| formula | symmetry | case | functional | lattice thermal conductivity in its best direction at 300 K by the Boltzmann equation in r2SCAN [W/(m K)] | mean lattice thermal conductivity with one isotope of each element at 300 K by the Boltzmann equation in r2SCAN [W/(m K)] | share of the heat-carrying phonons' scattering that is by four-phonon collisions at 300 K by the Boltzmann equation in r2SCAN [%] | free path beyond which half of the heat is carried at 300 K by the Boltzmann equation in r2SCAN [nm] | lattice thermal conductivity along a at 300 K by the Boltzmann equation in r2SCAN [W/(m K)] | lattice thermal conductivity along b at 300 K by the Boltzmann equation in r2SCAN [W/(m K)] |
|---|---|---|---|---|---|---|---|---|---|
| LiY3MgAs4 | R3m | temperature: 300 | r2SCAN+rVV10 | 12.17 | 11.10 | 9.3 | 38.9 | 12.17 | 12.17 |